Computed values

Zr substituting for Bi (site 3 of 3) in Bi3InTe6 in Cm (1 in 9) was studied in rVV10, where its cell length a equals 7.711 Å, its b-axis lattice constant equals 4.440 Å, its unit cell dimension c equals 20.55 Å, its ⟨d⟩ from the doped site to its 6 NNs equals 2.991 Å and its relative change in mean atomic volume equals -1.432 %.
The Al_{Pt} defect in MnCoPtNi in Pmmm (substitution level 1/8) was studied in r2SCAN, where its cell length a equals 3.718 Å, its b-axis lattice constant equals 3.647 Å, its unit cell dimension c equals 3.749 Å, its ⟨d⟩ from the doped site to its 12 NNs equals 2.601 Å and its relative change in mean atomic volume equals -1.383 %.
Mo₄Co₃ in P6/mmm was studied in r2SCAN, where its cell length a equals 4.728 Å and its unit cell dimension c equals 4.739 Å.
sodium chloride was studied in r2SCAN, where its cell length a equals 5.586 Å, its mass per unit volume equals 2.227 g cm⁻³, its avg. NN distance rNN equals 2.793 Å and its shortest interatomic distance d_min equals 2.793 Å. In experiments on it, a = 5.63 Å (X-ray diffraction) and the density is 2.17 g/cm³ (halite, 298 K).